With PBEsol, we obtain for the (010) B33 ZrNi surface (9.9 Å thick) a density of states within about 0.2 eV of the Fermi energy of 0.901 states/eV per atom.
With PBE, we obtain for N substituting for O (site 1 of 2) in TiSiO4 (C2) (under +0.5% of biaxial strain in the (110) plane ({100} on the underlying cubic axes), 4.17% N) a unit-cell parameter a of 7.909 Å, a b-axis length of 7.991 Å, a cell parameter along the c axis of 5.619 Å, a mean dopant-site bond length (CN = 2) of 1.796 Å and a lattice volume change on a per-atom basis of 0.226 %.
Calculations on the (001) CoNiAl₂ surface (P2₁) (9.1 Å thick) with PBE (remark: doubtful: it includes the strain energy of another functional's geometry) yield a surface formation energy of 2.4 J/m².
With PBE, we obtain for ScGa₃O₆ (Cm) a unit-cell parameter a of 11.34 Å, a b-axis length of 3.104 Å and a cell parameter along the c axis of 6.533 Å.